| Formula | Space group | Method | Formation energy per atom [eV per atom] | observed |
|---|---|---|---|---|
| monoclinic K₂NbO₃(OH) | P2₁, No. 4 | r2SCAN | -2.29 | - |
| tetragonal Ca₄Bi₂O | I4/mmm, No. 139 | r2SCAN+rVV10 | -1.76 | - |
| orthorhombic IrIn₂ | Fddd, No. 70 | r2SCAN | -0.25 | - |
| monoclinic PbO | P2₁/m, No. 11 | r2SCAN+rVV10 | -1.26 | PbO (α, red, tetragonal, P4/nmm): formation enthalpy -1.1348 eV/atom (298.15 K) |